First-principles data

the aqueous conversion of [MoO2F2(OH)]⁻ (distorted trigonal bipyramidal, singlet) to [MoO2F2(OH)(H2O)]⁻ (octahedral, singlet) (mass-balanced with liquid-phase water) was studied in PBE0-D3(BJ)/SMD//B3LYP-D4 with no outer waters (remark: not checked against measurements), where its standard Gibbs free energy change at 25 °C equals 9.1 kJ/mol.